Calculated properties

orthorhombic CoGe₂ (cobalt digermanide) [Cmce] was studied in GGA-PBEsol, where its lowest zone-center optical phonon frequency (negative if imaginary) equals 113.3 cm-1. Within GGA-PBEsol, HgGaSbTe [R3m] is found to have a lowest zone-center optical phonon frequency (negative if imaginary) of 26.44 cm-1 and an in-plane (⊥ c) lattice thermal conductivity at 300 K of 2.812 W/(m·K). Within r²SCAN, MgAuIn [F-43m] is found to have a lowest zone-center optical phonon frequency (negative if imaginary) of 127.4 cm-1, an electron-phonon coupling strength λ of 0.339 and an electronic MFP λe (T = 300 K) of 17.29 nm. Within GGA-PBEsol, rhombohedral Pb₄SSe₂Te [R3m] (3 GPa) is found to have a lowest zone-center optical phonon frequency (negative if imaginary) of 43.25 cm-1. Within HSE, hexagonal ScZn₂ intermetallic [P6/mmm] (-2% (0001) biaxial strain) is found to have a lowest zone-center optical phonon frequency (negative if imaginary) of 115.7 cm-1. Within SOGGA, Hg2Mg4SeTe5 [P3m1] is found to have a lowest zone-center optical phonon frequency (negative if imaginary) of 14.15 cm-1. 3R-silver indium oxide (-2% uniaxial strain parallel to [11-20]) was studied in r²SCAN, where its lowest zone-center optical phonon frequency (negative if imaginary) equals 79.56 cm-1. Within PET-OMAD-S (machine-learned potential), Ga3AlB3N7 [R3m] is found to have a lowest zone-center optical phonon frequency (negative if imaginary) of 82.98 cm-1.